DFT results

formula & functional & remark & material density [g/cm^3] & Young's modulus E [GPa] & average cation CN & bond length (mean) [angstrom] & formation energy [eV atom⁻¹] \\
\hline
amorphous Ta90Si10 oxide & r2SCAN+rVV10 & a learned potential made the glass & 6.895 & 90.0 & 5.41 & 1.924 & -3.01 \\